First-principles data

[DFT (PBE)] fergusonite yttrium niobate (110) surface (C2/c), 9.5 Å film (remark: doubtful: it includes the strain energy of another functional's geometry): surface formation energy = 1.00 J/m²